Computed values

TaMoSe4 in Cm, sheet, 1 layer | PBE+D3(BJ) | electron work function 5.37 eV